Calculated properties

IrPtSn2 (Pmma); DFT-r2SCAN; optical dielectric constant (real part, 633 nm) -6.0; optical dielectric constant (imaginary part, 633 nm) 14
Sr-Pd-Sn compound SrPdSn₆ (Amm2, #38); DFT-r2SCAN; optical dielectric constant (real part, 633 nm) -16; optical dielectric constant (imaginary part, 633 nm) 27
YScAgAl (F-43m); DFT-r2SCAN; optical dielectric constant (real part, 633 nm) -1.5; optical dielectric constant (imaginary part, 633 nm) 15
CaPtSi2 (Cmcm); DFT-r2SCAN; optical dielectric constant (real part, 633 nm) -1.1; optical dielectric constant (imaginary part, 633 nm) 8.2
Y-Pd-Au compound Y₂PdAu₃ (Pmm2, #25); DFT-r2SCAN; optical dielectric constant (real part, 633 nm) -3.4; optical dielectric constant (imaginary part, 633 nm) 12
copper silicide Cu₃Si (I4/mmm, #139); DFT-r2SCAN; optical dielectric constant (real part, 633 nm) -14; optical dielectric constant (imaginary part, 633 nm) 9.1
In₃TeSe₃ (R3̄, #148); r2SCAN+rVV10; optical dielectric constant (real part, 633 nm) 7.9; optical dielectric constant (imaginary part, 633 nm) 6.5
Sr-In-Sn compound Sr₂In₃Sn₃ (Pmmm, #47); DFT-r2SCAN; optical dielectric constant (real part, 633 nm) -21; optical dielectric constant (imaginary part, 633 nm) 17